Calculated properties

Mg2TaN3 (C2/m) / PBEsol / incompressibility 194 GPa
MoRu8 (I4/mmm) / r²SCAN / incompressibility 325 GPa